When an O vacancy with added OH near the interface of nitrided SiO2 on the polar faces of 4H-SiC (0.9 Å into the amorphous SiO2 from interface 1, the Si face, (0001), of 4H-SiC against nitrided SiO2) is calculated with DFT (r2SCAN) (remark: one site in one model; one charge is only metastable; a lower structure may be missing; the same calculation in HSE06 missed its lab check), the transition level above valence band of 4H-SiC (+1/0) is 2.75 eV and the transition level above valence band of 4H-SiC (+1/-1) is 2.61 eV.